DFT results

Q: What does DFT (r2SCAN) give for a Ga atom (bonded to 4 O; 2.74 Å from the defect) at interstitial H (charge -1; as a hydroxyl; nearest metals Zn at 2.6 Å, Zn at 2.6 Å, In at 2.6 Å, In at 2.6 Å and Ga at 2.7 Å) in non-crystalline In–Ga–Zn oxide with [In]:[Ga]:[Zn] = 5:1:3 (remark: not checked against measurements; a learned potential made the glass; metals trap two of the electrons, and in HSE06 such forms are almost never as stable as charge +1; includes a lasting rearrangement of the glass; without the cell's charged background, about 0.2 eV higher per unit of positive charge; with the core hole its sign may differ)?
A: The initial-state Ga 1s binding-energy shift (relative to its element's mean in the defect-free film) is -0.10 eV and the initial-state Ga 1s binding-energy shift (relative to the same atom without the defect) is -0.05 eV.

Task: estimate the DFT (r2SCAN) result for a Ga atom (bonded to 4 O; 3.08 Å from the defect) at an O vacancy holding one H (charge -1; as H on metal; the missing O was bonded to 1 In, 2 Ga and 1 Zn; nearest metals In at 1.6 Å, Ga at 2.0 Å, Ga at 2.1 Å, Zn at 2.7 Å and Ga at 3.5 Å) in amorphous In-Ga-Zn oxide (In:Ga:Zn = 2:3:1) (remark: not checked against measurements; a learned potential made the glass; it may ionize in a larger cell; metals trap two of the electrons, and in HSE06 such forms are almost never as stable as charge +1; without the cell's charged background, about 0.2 eV higher per unit of positive charge; with the core hole its sign may differ).
Answer: initial-state Ga 1s binding-energy shift (relative to its element's mean in the defect-free film) -0.11 eV and initial-state Ga 1s binding-energy shift (relative to the same atom without the defect) -0.25 eV

Q: What does DFT (r2SCAN) give for a Ga atom (bonded to 5 O; 2.37 Å from the defect) at an O vacancy holding two H (charge +2; as one H on metal and a hydroxyl; the missing O was bonded to 1 In and 2 Ga; nearest metals Ga at 1.8 Å, Ga at 2.0 Å, In at 2.6 Å, In at 3.3 Å and In at 3.3 Å) in non-crystalline In-Ga oxide of metal composition In:Ga = 2:1 (remark: not checked against measurements; a learned potential made the glass; includes a lasting rearrangement of the glass; without the cell's charged background, about 0.2 eV higher per unit of positive charge; with the core hole its sign may differ)?
A: The initial-state Ga 1s binding-energy shift (relative to its element's mean in the defect-free film) is 0.45 eV and the initial-state Ga 1s binding-energy shift (relative to the same atom without the defect) is 0.41 eV.

Task: estimate the DFT (r2SCAN) result for a Ga atom (bonded to 5 O; 2.34 Å from the defect) at interstitial H (charge +1; as a hydroxyl; nearest metals Ga at 2.3 Å, Ga at 2.4 Å, Ga at 2.5 Å, Ga at 2.6 Å and Ga at 3.4 Å) in non-crystalline Ga-Zn oxide of metal composition Ga:Zn = 5:1 (remark: not checked against measurements; a learned potential made the glass; includes a lasting rearrangement of the glass; without the cell's charged background, about 0.2 eV higher per unit of positive charge; with the core hole its sign may differ).
Answer: initial-state Ga 1s binding-energy shift (relative to its element's mean in the defect-free film) 0.60 eV and initial-state Ga 1s binding-energy shift (relative to the same atom without the defect) 0.22 eV

Task: estimate the DFT (r2SCAN) result for a Ga atom (bonded to 6 O; to 5 O without the defect; 2.45 Å from the defect) at interstitial H (charge +1; as a hydroxyl; nearest metals Zn at 2.3 Å, Ga at 2.5 Å, Zn at 2.5 Å, In at 2.7 Å and Ga at 2.9 Å) in non-crystalline In–Ga–Zn oxide with [In]:[Ga]:[Zn] = 2:1:2 (remark: not checked against measurements; a learned potential made the glass; without the cell's charged background, about 0.2 eV higher per unit of positive charge; with the core hole its sign may differ).
Answer: initial-state Ga 1s binding-energy shift (relative to its element's mean in the defect-free film) -0.23 eV and initial-state Ga 1s binding-energy shift (relative to the same atom without the defect) -0.04 eV

Q: What does DFT (r2SCAN) give for a Ga atom (bonded to 5 O; 2.64 Å from the defect) at an O vacancy (charge +2; the missing O was bonded to 2 In and 1 Ga; nearest metals In at 1.9 Å, In at 2.3 Å, Ga at 2.6 Å, Ga at 3.1 Å and In at 3.2 Å) in non-crystalline In-Ga oxide of metal composition In:Ga = 1:1 (remark: not checked against measurements; a learned potential made the glass; without the cell's charged background, about 0.2 eV higher per unit of positive charge; with the core hole its sign may differ)?
A: The initial-state Ga 1s binding-energy shift (relative to its element's mean in the defect-free film) is 0.21 eV and the initial-state Ga 1s binding-energy shift (relative to the same atom without the defect) is 0.63 eV.

Q: What does DFT (r2SCAN) give for a Ga atom (bonded to 4 O; to 5 O without the defect; 2.24 Å from the defect) at an O vacancy (charge +2; the missing O was bonded to 2 Ga and 2 Zn; nearest metals Zn at 2.1 Å, Ga at 2.2 Å, Ga at 2.5 Å, Zn at 2.6 Å and Zn at 3.1 Å) in non-crystalline Ga-Zn oxide of metal composition Ga:Zn = 1:2 (remark: not checked against measurements; a learned potential made the glass; includes a lasting rearrangement of the glass; without the cell's charged background, about 0.2 eV higher per unit of positive charge; with the core hole its sign may differ)?
A: The initial-state Ga 1s binding-energy shift (relative to its element's mean in the defect-free film) is 0.66 eV and the initial-state Ga 1s binding-energy shift (relative to the same atom without the defect) is 0.22 eV.

Task: estimate the DFT (r2SCAN) result for a Ga atom (bonded to 4 O; 2.46 Å from the defect) at interstitial H (charge +1; as a hydroxyl; nearest metals Zn at 2.4 Å, Ga at 2.5 Å, Ga at 2.5 Å, In at 2.7 Å and In at 2.8 Å) in non-crystalline In–Ga–Zn oxide with [In]:[Ga]:[Zn] = 1:4:1 (remark: not checked against measurements; a learned potential made the glass; without the cell's charged background, about 0.2 eV higher per unit of positive charge; with the core hole its sign may differ).
Answer: initial-state Ga 1s binding-energy shift (relative to its element's mean in the defect-free film) 0.21 eV and initial-state Ga 1s binding-energy shift (relative to the same atom without the defect) 0.07 eV

Q: What does DFT (r2SCAN) give for a Ga atom (bonded to 5 O and 1 H; to 6 O without the defect; 2.13 Å from the defect) at an O vacancy holding one H (charge +1; as H on metal; the missing O was bonded to 3 Ga; nearest metals Ga at 2.0 Å, Ga at 2.1 Å, Ga at 2.2 Å, In at 3.5 Å and In at 3.7 Å) in non-crystalline In-Ga oxide of metal composition In:Ga = 1:5 (remark: not checked against measurements; a learned potential made the glass; without the cell's charged background, about 0.2 eV higher per unit of positive charge; with the core hole its sign may differ)?
A: The initial-state Ga 1s binding-energy shift (relative to its element's mean in the defect-free film) is -0.17 eV and the initial-state Ga 1s binding-energy shift (relative to the same atom without the defect) is 0.51 eV.

Q: What does DFT (r2SCAN) give for a Ga atom (bonded to 4 O; 3.92 Å from the defect) at interstitial H (charge -1; as a hydroxyl; nearest metals Zn at 2.6 Å, Zn at 2.7 Å, In at 3.0 Å, Ga at 3.5 Å and In at 3.8 Å) in amorphous InGaZnO4 of low density (4.75 g/cm³) (remark: not checked against measurements; a learned potential made the glass; the structure isn't a minimum in HSE06; metals trap two of the electrons, and in HSE06 such forms are almost never as stable as charge +1; includes a lasting rearrangement of the glass; without the cell's charged background, about 0.2 eV higher per unit of positive charge; with the core hole its sign may differ)?
A: The initial-state Ga 1s binding-energy shift (relative to its element's mean in the defect-free film) is 0.04 eV and the initial-state Ga 1s binding-energy shift (relative to the same atom without the defect) is 0.04 eV.

Q: What does DFT (r2SCAN) give for a Ga atom (bonded to 3 O; to 4 O without the defect; 1.53 Å from the defect) at an O vacancy holding one H (charge -1; as H on metal; the missing O was bonded to 1 In, 1 Ga and 2 Zn; nearest metals Ga at 1.5 Å, Zn at 1.9 Å, In at 2.0 Å, Zn at 2.7 Å and Zn at 2.8 Å) in amorphous In-Ga-Zn oxide (In:Ga:Zn = 5:1:6) (remark: not checked against measurements; a learned potential made the glass; it may ionize in a larger cell; metals trap two of the electrons, and in HSE06 such forms are almost never as stable as charge +1; without the cell's charged background, about 0.2 eV higher per unit of positive charge; with the core hole its sign may differ)?
A: The initial-state Ga 1s binding-energy shift (relative to its element's mean in the defect-free film) is 0.14 eV and the initial-state Ga 1s binding-energy shift (relative to the same atom without the defect) is 0.31 eV.

Task: estimate the DFT (r2SCAN) result for a Ga atom (bonded to 5 O; to 4 O without the defect; 3.20 Å from the defect) at an O vacancy (charge +2; the missing O was bonded to 2 In, 1 Ga and 1 Zn; nearest metals In at 2.5 Å, Zn at 2.5 Å, In at 2.6 Å, Ga at 3.1 Å and Ga at 3.1 Å) in amorphous In-Ga-Zn oxide (In:Ga:Zn = 3:2:1) (remark: not checked against measurements; a learned potential made the glass; without the cell's charged background, about 0.2 eV higher per unit of positive charge; with the core hole its sign may differ).
Answer: initial-state Ga 1s binding-energy shift (relative to its element's mean in the defect-free film) 0.04 eV and initial-state Ga 1s binding-energy shift (relative to the same atom without the defect) 0.27 eV